Calculated properties

formula & theory & distance to the closest O atom at the transition state for the easiest surface hop [angstrom] & perpendicular height at the transition state for the most favourable hop, referenced to the clean surface's highest atom [angstrom] & q$_{Bader}$ at the saddle point of the easiest hop [e] & abs(μ$_{spin}$) on the adatom (Hirshfeld, easiest-hop saddle) [μ_B] \\
\hline
isolated silver atom adsorbed on pristine monoclinic HfO$_{2}$(-111) & r2SCAN+rVV10 & 2.30 & 1.84 & 0.01 & 0.74 \\